Calculated properties

r²SCAN+U run on Li2BiPuO6 (space group R-3) finished: number of electrons in occupied 6s states per Bi atom = 1.8, DOS-weighted average of E − E_VBM over occupied Bi 6s states = -8.03 eV, number of electrons in occupied 6p states per Bi atom = 1.1, DOS-weighted average of E − E_VBM over occupied Bi 6p states = -4.05 eV, number of electrons in occupied 6d states per Pu atom = 1.7, DOS-weighted average of E − E_VBM over occupied Pu 6d states = -3.84 eV
r²SCAN+U run on Cr10O15Sr (space group Cmce, no. 64) finished: number of electrons in occupied 3d states per Cr atom = 4.2, DOS-weighted average of E − E_VBM over occupied Cr 3d states = -4.39 eV, number of electrons in occupied 2p states per O atom = 5.0, DOS-weighted average of E − E_VBM over occupied O 2p states = -6.19 eV
DFT-r2SCAN run on AlIn2PdRh2Zr3 (space group Amm2, no. 38) finished: number of electrons in occupied 4d states per Zr atom = 2.9, zirconium 4d band centre (filled states only, Fermi level at zero) = -2.26 eV, number of electrons in occupied 4d states per Rh atom = 8.3, rhodium 4d band centre (filled states only, Fermi level at zero) = -2.79 eV, number of electrons in occupied 4d states per Pd atom = 9.3, palladium 4d band centre (filled states only, Fermi level at zero) = -3.79 eV
DFT-r2SCAN run on Ca2SnRuO6 (space group P21/c) finished: number of electrons in occupied 2p states per O atom = 5.1, DOS-weighted average of E − E_VBM over occupied O 2p states = -3.90 eV
r²SCAN+U run on K2Mn(SO4)2·2H2O (space group P-1, no. 2) finished: number of electrons in occupied 3p states per S atom = 1.2, DOS-weighted average of E − E_VBM over occupied S 3p states = -6.92 eV, number of electrons in occupied 2p states per O atom = 5.0, DOS-weighted average of E − E_VBM over occupied O 2p states = -3.94 eV
r²SCAN+rVV10 run on Na2GeO2(OH)2·5H2O (space group P2_1, no. 4) finished: number of electrons in occupied 4s states per Ge atom = 0.6, DOS-weighted average of E − E_VBM over occupied Ge 4s states = -6.81 eV, number of electrons in occupied 4p states per Ge atom = 1.0, DOS-weighted average of E − E_VBM over occupied Ge 4p states = -3.53 eV, number of electrons in occupied 2p states per O atom = 5.0, DOS-weighted average of E − E_VBM over occupied O 2p states = -2.55 eV
r²SCAN+rVV10 run on Cd2Rb2Se2Te (space group C2/m, no. 12) finished: number of electrons in occupied 4p states per Rb atom = 6.0, DOS-weighted average of E − E_VBM over occupied Rb 4p states = -11.72 eV, number of electrons in occupied 4d states per Cd atom = 10, DOS-weighted average of E − E_VBM over occupied Cd 4d states = -8.96 eV, number of electrons in occupied 5s states per Te atom = 1.8, DOS-weighted average of E − E_VBM over occupied Te 5s states = -10.33 eV
r²SCAN+rVV10 run on C15H13NO3 (space group P-1, no. 2) finished: number of electrons in occupied 2p states per N atom = 3.0, DOS-weighted average of E − E_VBM over occupied N 2p states = -5.87 eV
DFT-r2SCAN run on Y2RhAuGa4 (space group Amm2) finished: number of electrons in occupied 4d states per Y atom = 2.1, yttrium 4d band centre (filled states only, Fermi level at zero) = -2.57 eV, number of electrons in occupied 4d states per Rh atom = 8.4, rhodium 4d band centre (filled states only, Fermi level at zero) = -2.35 eV, number of electrons in occupied 5d states per Au atom = 9.4, gold 5d band centre (filled states only, Fermi level at zero) = -5.54 eV
DFT-r2SCAN run on Ca3In2Ga4 (space group C2/m) finished: number of electrons in occupied 5s states per In atom = 1.1, indium 5s band centre (filled states only, Fermi level at zero) = -6.21 eV, number of electrons in occupied 5p states per In atom = 2.4, indium 5p band centre (filled states only, Fermi level at zero) = -2.94 eV, number of electrons in occupied 4s states per Ga atom = 1.2, gallium 4s band centre (filled states only, Fermi level at zero) = -6.71 eV
DFT-r2SCAN run on IrMgScZn (space group F-43m, no. 216) finished: number of electrons in occupied 3d states per Sc atom = 2.1, scandium 3d band centre (filled states only, Fermi level at zero) = -2.25 eV, number of electrons in occupied 5d states per Ir atom = 8.4, iridium 5d band centre (filled states only, Fermi level at zero) = -2.50 eV, number of electrons in occupied 3d states per Zn atom = 10, zinc 3d band centre (filled states only, Fermi level at zero) = -7.56 eV
r²SCAN+rVV10 run on C6H10N4O4 (space group P-1, no. 2) finished: number of electrons in occupied 2p states per C atom = 2.4, DOS-weighted average of E − E_VBM over occupied C 2p states = -6.31 eV, number of electrons in occupied 1s states per H atom = 0.6, DOS-weighted average of E − E_VBM over occupied H 1s states = -6.24 eV, number of electrons in occupied 2p states per O atom = 4.5, DOS-weighted average of E − E_VBM over occupied O 2p states = -4.20 eV